First-principles data

Formula & Space group & Case & Method & Remark & Electron effective mass m* [m0] \\
\hline
InYO$_3$ & P3m1, #156 & - & DFT (PBE) & - & 0.29 \\
HgMgSeTe & R3m, #160 & - & WC & doubtful: the gap is so narrow that the bands may be inverted & 0.03 \\
GeSi4C7 & P-6 & +0.75% shear strain between [11-20] and [1-100] & PBE+D3 & doubtful: the gap is so narrow that the bands may be inverted & 0.06 \\
MgGeZnO3 & P3m1 & - & DFT (PBE) & - & 0.38 \\
LaLuAl2O6 & I-42m & +1.2% uniaxial strain along [001] & DFT (PBE) & - & 0.76 \\
Ca$_5$As$_3$H & P6$_3$/mcm, #193 & biaxially strained by -2% in the (0001) plane & DFT (PBE) & doubtful & 0.78 \\
Pb4Sn2Bi2O13 & Imm2 & - & DFT (PBEsol) & - & 0.47 \\
Y$_2$O$_2$Se & P$\bar{3}$m1, #164 & - & DFT (PBEsol) & - & 0.62 \\